## underdense amorphous InGaZnO4 of density 5.24 g/cm³, Ga atom (bonded to 4 O; 3.98 Å from the defect) at interstitial H (charge -1; as a hydroxyl; nearest metals Zn at 2.4 Å, Zn at 2.4 Å, Ga at 2.7 Å, In at 3.0 Å and Zn at 3.4 Å)
r2SCAN meta-GGA results
remark: such values missed their lab check; a learned potential made the glass; metals trap two of the electrons, and in HSE06 such forms are almost never as stable as charge +1; includes a lasting rearrangement of the glass
⁷¹Ga quadrupole coupling C_Q (eQV_zz/h): -16.7 MHz
electric-field-gradient (EFG) asymmetry η: 0.88